With LDA, we obtain for tetragonal (P42/nmc) HfO2 with Si on 6.25% of the cation sites (clamped to the polar phase's (001) plane at -2% biaxial strain, in its own lowest orientation, one quasi-random Hf30Si2O64 cell) (remark: the same calculation in r2SCAN+rVV10 missed its lab check; the tetragonal cell is distorted, and is tetragonal only on average) an energy relative to the polar Pca21 film of -28.2 meV per formula unit.
Calculations on ZrO$_{2}$ in the tetragonal P42/nmc structure with Ca replacing 3.12% of the cations, charge-balanced by vacancies on 1.56% of the O sites (clamped to the polar phase's (111) plane at +2% biaxial strain, in its own lowest orientation, one quasi-random Zr31CaO63 cell) with r²SCAN (remark: the same calculation in r2SCAN+rVV10 missed its lab check; the tetragonal cell is distorted, and is tetragonal only on average) yield an energy relative to the polar Pca21 film of 11.5 meV per formula unit.
Calculations on HfO$_{2}$ with the monoclinic P21/c structure, Al acceptors on 6.25% of the cation sublattice, O-site vacancies (1.56%) providing charge compensation (clamped to the polar phase's (111) plane at -1% biaxial strain, in its own lowest orientation, one quasi-random Hf30Al2O63 cell) with PBEsol (remark: not checked against measurements; the monoclinic phase is strongly distorted) yield an energy relative to the polar Pca21 film of -5.2 meV per formula unit.
Calculations on polar orthorhombic Hf$_{0.5}$Zr$_{0.5}$O$_{2}$ (space group Pca2₁) (clamped to the polar phase's (001) plane at -2% biaxial strain, in its own lowest orientation, one quasi-random Hf16Zr16O64 cell) with r²SCAN+rVV10 (remark: not checked against measurements) yield an energy relative to the polar Pca21 film of -23.7 meV per formula unit.
With r²SCAN, we obtain for orthorhombic antipolar ZrO$_{2}$ (space group No. 61, Pbca) containing barium on 3.12% of its cation sites and charge-balancing oxygen vacancies on 1.56% of its O sites (clamped to the polar phase's (111) plane at -1% biaxial strain, in its own lowest orientation, one quasi-random Zr31BaO63 cell) (remark: not checked against measurements) an energy relative to the polar Pca21 film of -16.6 meV per formula unit.
Calculations on P42/nmc-phase HfO$_{2}$ (tetragonal) (clamped to the polar phase's (001) plane at -2% biaxial strain, in its own lowest orientation) with PBEsol (remark: the same calculation in r2SCAN+rVV10 missed its lab check) yield an energy relative to the polar Pca21 film of 68.4 meV per formula unit.
With r²SCAN, we obtain for Ti-substituted Hf$_{0.5}$Zr$_{0.5}$O$_{2}$ with the tetragonal P42/nmc structure and an Ti cation fraction of 6.25% (clamped to the polar phase's (111) plane at +1% biaxial strain, in its own lowest orientation, one quasi-random Hf15Zr15Ti2O64 cell) (remark: the same calculation in r2SCAN+rVV10 missed its lab check; the tetragonal cell has distorted in this method) an energy relative to the polar Pca21 film of 31.7 meV per formula unit.
Calculations on Pca2₁ Hf$_{0.5}$Zr$_{0.5}$O$_{2}$ with 6.25% Gd on cation sites, compensated by vacancies on 1.56% of O sites (clamped to the polar phase's (001) plane at -1% biaxial strain, in its own lowest orientation, one quasi-random Hf15Zr15Gd2O63 cell) with LDA (remark: not checked against measurements) yield an energy relative to the polar Pca21 film of 0.0 meV per formula unit.